HSE06//r²SCAN+rVV10 run on diamond(100)-(2×1), with one H on each dimer atom, after replacing 15.8 H per nm² by Br, removal of one surface atom as CBr4(g), 1.01 nm² cell (remark: not checked against measurements; a rebuilt layer, which a real surface needn't reach; an upper bound) finished: removal energy (at the easiest site found, with any ligands taken from the surface) = 1.29 eV
rev-vdW-DF2//r²SCAN+rVV10 run on initially bare InP(110), after adsorbing 16.3 F per nm², removal of one surface atom as PF3(g), 1.47 nm² cell (remark: not checked against measurements; a rebuilt layer, which a real surface needn't reach; an upper bound) finished: removal energy (at the easiest site found, with any ligands taken from the surface) = 0.90 eV
r²SCAN+rVV10 run on initially bare Ge(100), with buckled dimers (p(2×2)), after adsorbing 7.8 Cl per nm², removal of one surface atom as GeCl3(g), 1.28 nm² cell (remark: not checked against measurements; a rebuilt layer, which a real surface needn't reach; an upper bound) finished: removal energy (at the easiest site found, with any ligands taken from the surface) = 2.52 eV